DFT results

| Crystal | Case | Theory | Remark | Result |
|---|---|---|---|---|
| pristine (101̄0) face of AlN | ordered monolayer of the thiol C6H5F9S (R-SH → RS* + H*, R = 1H,1H,2H,2H-perfluorohexyl, H* on a surface anion), 2.59 molecules per nm², 2 per cell | rev-vdW-DF2 | - | count of tail torsion angles in the gauche state 0 per cell; mean number of adsorbate–substrate bonds 2 per molecule; avg. bond length, adsorbate S to substrate Al 2.39 Å; F_ads–Al_surf bond distance 2.13 Å |
| clean Rh(111) | ordered monolayer of the alcohol C18H38O (R-OH → RO* + ½ H2, R = octadecyl), 4.6 molecules per nm², 2 per cell | rev-vdW-DF2 | - | count of tail torsion angles in the gauche state 0 per cell; mean number of adsorbate–substrate bonds 2 per molecule; avg. bond length, adsorbate O to substrate Rh 2.13 Å |
| rutile SnO₂, clean (110) surface | ordered monolayer of the sulfonic acid C10H5F17O3S (R-SO3H → RSO3* + H*, R = 1H,1H,2H,2H-perfluorodecyl, H* on a surface anion), 2.33 molecules per nm², 1 per cell | rev-vdW-DF2 | sensitive to the slab's thickness | count of tail torsion angles in the gauche state 0 per cell; mean number of adsorbate–substrate bonds 2 per molecule; avg. bond length, adsorbate O to substrate Sn 2.22 Å |
| bare Pt(111) | ordered monolayer of the alcohol C4H10O (R-OH → RO* + ½ H2, R = butyl), 4.28 molecules per nm², 2 per cell | rev-vdW-DF2 | - | count of tail torsion angles in the gauche state 1 per cell; mean number of adsorbate–substrate bonds 1 per molecule; avg. bond length, adsorbate O to substrate Pt 2.01 Å |